DFT results

Crystal, System, Theory, Remark, Result
monoclinic HfO2(010) between Mo(110) electrodes, "N on O's site (1.4 Å outside the electrode's outer plane; nearest its centre are N at 0.0 Å, Mo at 2.1 Å and Mo at 2.1 Å) in a stack", PBEsol on r2SCAN geometries, atoms' shifts narrowly missed their lab check; one small model of the interface, "defect-induced O 1s BE shift in the initial-state approximation (one atom, 3.7 Å from the defect center) -0.06 eV; defect-induced Mo 3d BE shift in the initial-state approximation (one atom, 3.8 Å from the defect center) 0.00 eV; defect-induced Hf 4f BE shift in the initial-state approximation (one atom, 3.9 Å from the defect center) 0.02 eV"
4H-SiC(11-20) with an overlayer of SiO2, "N on C's site with added H (charge 0; 2.1 Å into the 4H-SiC from the interface; nearest its centre are H at 1.0 Å, N at 1.0 Å and Si at 1.9 Å) in a stack", PBEsol on HSE06 geometries, atoms' shifts narrowly missed their lab check; one small model of the interface, "defect-induced O 1s BE shift in the initial-state approximation (one atom, 2.7 Å from the defect center) 0.03 eV; defect-induced initial-state Si 2p binding-energy shift averaged over 2 atoms 2.9 Å from the defect center 0.03 eV; defect-induced C 1s BE shift in the initial-state approximation (one atom, 3.0 Å from the defect center) 0.03 eV; defect-induced Si 2p BE shift in the initial-state approximation (one atom, 3.1 Å from the defect center) 0.02 eV; defect-induced C 1s BE shift in the initial-state approximation (one atom, 3.1 Å from the defect center) 0.16 eV; defect-induced initial-state C 1s binding-energy shift averaged over 2 atoms 3.4 Å from the defect center -0.03 eV"